{"formula": "GeH4 on hydroxylated bixbyite In2O3(111) with 3.4 bridging OH per nm²", "case": "non-dissociative adsorption, θ = 0.56 nm⁻²", "xc": "r2SCAN+rVV10", "shortest adsorbate-surface H(ads)···In(surf) contact (non-bonded) [Å]": 2.65, "largest Δd(Ge-H) on adsorption [Å]": 0.007}